Simulation summary

Zr4Zn2S (Fd-3m), (111) surface by the study of adsorption in HSE06+D4 (starting from r²SCAN's structures) → ΔE<sub>ads</sub> of H (HSE06-D4) -1.35 eV, ΔE<sub>ads</sub> of N (HSE06-D4) -2.93 eV, hydrogen adsorption energy minus nitrogen adsorption energy using HSE06 with the D4 dispersion correction 1.59 eV
K<sub>6</sub>Zn<sub>4</sub>O<sub>6</sub>(O<sub>2</sub>) (P-1), (110) slab, slab: large by the study of adsorption in HSE06+D4 (starting from r²SCAN's structures) → ΔE<sub>ads</sub> of H (HSE06-D4) -1.70 eV
TbPdIn (P-62m), (11-21) slab by the study of adsorption in HSE06+D4 (starting from r²SCAN's structures) (remark: on one of two sides that nearly tie) → ΔE<sub>ads</sub> of H (HSE06-D4) -0.73 eV, ΔE<sub>ads</sub> of S (HSE06-D4) -2.73 eV, hydrogen adsorption energy minus sulfur adsorption energy using HSE06 with the D4 dispersion correction 2.00 eV
CsNaTe (P4/nmm), (001) surface by the study of adsorption in HSE06+D4 (starting from r²SCAN+rVV10's structures) → ΔE<sub>ads</sub> of H (HSE06-D4) 1.64 eV
Sr<sub>4</sub>Bi<sub>2</sub>O (I4mm), (110) slab by the study of adsorption in HSE06+D4 (starting from r²SCAN+rVV10's structures) (remark: at this coverage) → ΔE<sub>ads</sub> of H (HSE06-D4) 0.44 eV
ZrRhCu2 (I4/mmm), (112) surface by the study of adsorption in HSE06+D4 (starting from r²SCAN's structures) → ΔE<sub>ads</sub> of H (HSE06-D4) -0.83 eV
Mo<sub>3</sub>B (Cmcm), (021) slab by the study of adsorption in HSE06+D4 (starting from r²SCAN's structures) → ΔE<sub>ads</sub> of H (HSE06-D4) -1.342 eV
TaNb<sub>4</sub>B<sub>6</sub> (Cmmm), (010) slab by the study of adsorption in HSE06+D4 (starting from r²SCAN's structures) (remark: on one of two sides that nearly tie) → ΔE<sub>ads</sub> of H (HSE06-D4) -1.34 eV